Simulation summary

compound & symmetry & case & functional & work function [eV] \\
\hline
IrAl6Si2 & P-62m & (10-10) surface, t_film = 5.8 Å & DFT-PBEsol & 4.22 \\
PtAu3 & P4/mmm & (110) surface, 6.1 Å film & DFT-PBEsol & 5.49 \\